Calculations on the (111) surface of SrSc2Se4 [P2/m] with r2SCAN+rVV10 yield a γ_surf of 0.5 J/m2.